crystal, system, method, remark, energy relative to the rutile phase [meV per formula unit]
α-PbO2-structured TiO2 with 2 Ga_Ti and 1 W_Ti substitutions in 8 formula units, "stress-free, lowest-energy arrangement identified", r2SCAN+rVV10, this method missed its lab check; these methods wrongly put other TiO2 phases below rutile; the α-PbO2-type cell's phonons weren't tested, -35.2